DFT results

Mg4Pd3Cu (Cmmm); PET-MAD-S 1.6 (machine-learned potential); v_t (polycrystal): 2.146 km s⁻¹; Debye characteristic temperature from elastic data: 287.5 K
UAsSe (P4/nmm); r2SCAN meta-GGA; v_t (polycrystal): 2.294 km s⁻¹; Debye characteristic temperature from elastic data: 266.3 K